Computed values

Compound; Space group; System; Method; Result
La2Pt3SnSi4; C222; -; HSE06; electronic DOS in a window of about ±0.4 eV centered on the Fermi energy 0.230 states/eV per atom
beta-MoB2; R-3m; Ni substituting for Mo, 1 in 8; PBEsol+DMFT; "max. long-lived d moment (PM state) 0.115 Bohr magnetons; maximum equal-time d-shell moment 1.723 Bohr magnetons"